r2SCAN meta-GGA run on CaTa₂O₆ (calcium metatantalate) [Pbcn], (010) surface finished: ionization potential = 7.5 eV
r2SCAN meta-GGA run on Tl₂TiF₆ [R3̄m], (011̄2) surface finished: ionization potential = 7.7 eV
r2SCAN meta-GGA run on Hf₄O₇(CO₃) [P1̄], (001) surface finished: ionization potential = 8.4 eV
r2SCAN+rVV10 run on MgIn₂SnN₄ [Pc], (010) surface finished: ionization potential = 5.1 eV
r2SCAN meta-GGA run on Ta₃O₆N [Pa3̄], (100) surface finished: ionization potential = 8.3 eV
r2SCAN meta-GGA run on PtGe₃O₈ [C2/m], (201̄) surface finished: ionization potential = 7.3 eV
r2SCAN meta-GGA run on ZnPSe₂S [C2/m], (001) surface finished: ionization potential = 5.9 eV
r2SCAN meta-GGA run on ilmenite-type zinc tin trioxide [R3̄], (0001) surface finished: ionization potential = 7.1 eV
r2SCAN+rVV10 run on Y₂ZrO₄F₂ [P3̄m1], (0001) surface finished: ionization potential = 6.0 eV
r2SCAN meta-GGA run on CaAlSiN₃ (calcium aluminum silicon nitride) [Cc], (010) surface finished: ionization potential = 4.8 eV
r2SCAN+rVV10 run on InAlSb2 [Pmc21], (010) surface finished: ionization potential = 4.8 eV
r2SCAN+rVV10 run on YPdSb [Pnma], (210) surface finished: ionization potential = 3.9 eV
r2SCAN meta-GGA run on Na₂Ba₂YB₃N₆ [Fmmm], (001) surface finished: ionization potential = 2.4 eV
r2SCAN+rVV10 run on LiHg2InS4 [Pmn21], (010) surface finished: ionization potential = 6.3 eV
r2SCAN+rVV10 run on InAlSbAs [R3m], (112̄0) surface finished: ionization potential = 5.2 eV
r2SCAN meta-GGA run on SrBeGeO₄ [Cc], (010) surface finished: ionization potential = 5.2 eV